First-principles data

Sc4SiGe3O14 (space group #166) by WC (remark: doubtful: it includes the strain energy of another functional's geometry) => formation energy referenced to the Fd-3m phases of Sc2Si2O7 and Sc2Ge2O7 1.764 meV atom⁻¹